{"compound": "AgCuSe", "space_group": "Cmcm", "system": "(010) surface", "method": "r²SCAN", "surface energy [J/m²]": 0.21}
{"compound": "InSeBr", "space_group": "R3m", "method": "HSE06+D3", "E_form [eV/atom]": -0.77}